Simulation summary

compound & system & functional & remark & binding energy (positive if bound) relative to a free H atom and a free F atom (charge 0 before and after) [eV] & binding energy (positive if bound) relative to a free H atom and a free F atom (Fermi level at the VBM of Si) [eV] & binding energy (positive if bound) relative to a free H atom and a free F atom (Fermi level at mid-gap of Si) [eV] & binding energy (positive if bound) relative to a free H atom and a free F atom (Fermi level at the CBM of Si) [eV] \\
\hline
regular Si-Si bond with added H and F near the interface of nitrided SiO2 on Si(001) & d$_{int}$ = 1.2 Å (in Si, from interface #1) & DFT-r2SCAN & one site in one model; not checked against measurements & 7.15 & 7.15 & 7.15 & 7.15 \\